Simulation summary

| compound | symmetry | method | computed lowest direct bandgap [eV] | computed Eg (with SOC) [eV] | ρ [g/cm³] | energy above the convex hull of competing phases [meV atom⁻¹] |
|---|---|---|---|---|---|---|
| AgZn2AlSe4 | I-42m | DFT-HSE06 | 2.16 | 2.08 | 5.04 | 9 |